First-principles data

Task: estimate the PBEsol result for Mn₂Au₅Si (space group Pbam).
Answer: average volume per atom 16 Å³/atom

Q: What does PBEsol give for FeGeAl (space group I4mm)?
A: The N(E) within ~0.2 eV of EF is 0.272 states/eV per atom, the average vF is 4.256 10⁵ m/s, the spin polarisation of the electronic states near the Fermi level is 58.08 % and the largest atomic spin magnetic moment is 1.108 μB.